First-principles data

Task: estimate the r²SCAN+rVV10 result for the NbN(100)–single-layer WSSe (S side down) interface.
Answer: unrelaxed work of separation W_sep 1.15 J/m^2, interlayer spacing at the contact 2.74 angstrom, contact work function 3.20 eV and vacuum-level shift ΔE_vac upon sheet adsorption 0.639 eV